- AlSI (Pca21), (010)-oriented surface: r2SCAN+rVV10 VBM depth below vacuum 6.61 eV